MoOCl4 adsorbed on a full inhibitor layer of ethanol (bound by EtOH + OH* → C2H5O* + H2O; 3.4 per nm²), less one molecule per cell, on a-SiO2 with a surface OH coverage of 4.1 per nm² (in-plane cell area 1.45 nm²) was studied in transition-state theory on optB88-vdW//r2SCAN+rVV10 (remark: not checked against measurements; one patch of a glass that a learned potential made; the slab has a lower form; with estimated vibrations), where its Arrhenius E_des for intact molecular desorption at 400 °C equals 1.09 eV, its common logarithm of k_des in s⁻¹ for the molecularly adsorbed species leaving intact at 250 °C equals 7.7, its common logarithm of k_des in s⁻¹ for the molecularly adsorbed species leaving intact at 400 °C equals 10.0 and its common logarithm of k_des in s⁻¹ for the molecularly adsorbed species leaving intact at 550 °C equals 11.5.